Computed values

intermetallic Au2AgIn2Sn (P-4m2, No. 115)
functional: r2SCAN+D3(BJ)-ATM
density of states within about 0.4 eV of the Fermi energy: 0.342 states/eV per atom

Ba8AuN2 (P-1), O substituting for N, 1 in 6
functional: DFT-HSE06
density of states within about 0.4 eV of the Fermi energy: 0.731 states/eV per atom

intermetallic Fe4Pt2Pd5Ni5 (Cm, No. 8), Li(Ni) (site 3 of 3), dopant: Li, 20%
functional: DFT (LDA)
density of states within about 0.4 eV of the Fermi energy: 0.945 states/eV per atom
degree of spin polarisation around EF: -57.90 %
M_tot per cell: 17.03 μB
highest spin moment of any atom: 3.005 μB

intermetallic Y4CuSn8 (Pmm2, No. 25), Lu(Y) (site 2 of 4), 1 of 8 replaced
functional: r2SCAN+rVV10+SOC
remark: doubtful
density of states within about 0.4 eV of the Fermi energy: 0.343 states/eV per atom

Ni6AlTe2 (nickel aluminum telluride) (Cm, No. 8), V(Te) (q = 0) (8-fold site), supercell size: 36 atoms
functional: DFT (LDA)
density of states within about 0.4 eV of the Fermi energy: 0.926 states/eV per atom

1T-TiTe2 (P-3m1), Au substituting for Ti, 1 in 9
functional: rev-vdW-DF2
density of states within about 0.4 eV of the Fermi energy: 0.570 states/eV per atom

PtPd2NiY4As4 (Pm, No. 6)
functional: DFT-r2SCAN
density of states within about 0.4 eV of the Fermi energy: 0.325 states/eV per atom
mixing enthalpy with respect to Pmc21 Y2NiPdAs2 and Pmc21 Y2PdPtAs2: 5.884 meV/atom

intermetallic Ti5MoCo4 (P4/mmm, No. 123)
functional: DFT-PBEsol
density of states within about 0.4 eV of the Fermi energy: 1.063 states/eV per atom

Sr2Pd3ZnSi4 (strontium palladium zinc silicide) (C222, No. 21)
functional: DFT-PBEsol
density of states within about 0.4 eV of the Fermi energy: 0.406 states/eV per atom

MnRh5Se8 (manganese rhodium selenide) (I-4m2, No. 119)
functional: DFT-PBEsol
density of states within about 0.4 eV of the Fermi energy: 0.518 states/eV per atom
degree of spin polarisation around EF: 6.06 %
highest spin moment of any atom: 3.238 μB

TiHf2NbTe8 (titanium hafnium niobium telluride) (P1, No. 1)
functional: DFT (LDA)
density of states within about 0.4 eV of the Fermi energy: 0.515 states/eV per atom

intermetallic NiAgCu2Al6 (Cm, No. 8), V(Al) (q = 0) (site 4 of 6), supercell size: 30 atoms
functional: HSE03
density of states within about 0.4 eV of the Fermi energy: 0.193 states/eV per atom